[optPBE-vdW] Zr6CuAs2, (10-10) film, about 13 Å thick (on the ordered crystal's own axes): work function = 3.86 eV
[DFT-r2SCAN] orthorhombic Ca2 O3 Sc1 (space group Immm), (001) face, film thickness 9.9 Å: density of states within about 0.2 eV of the Fermi level = 0.276 states/eV per atom
[DFT-r2SCAN] trigonal Al4 As2 Bi1 Ga8 Sb9 (space group P3m1), mid pair: theoretical gap between filled and empty levels = 0.000 eV
[DFT-r2SCAN] tetragonal Ge6 Mg1 Rh4 (space group I-42m), V(Ge)^{0} (site 2 of 2), periodic cell with 33 atoms: density of states within about 0.4 eV of the Fermi level = 0.269 states/eV per atom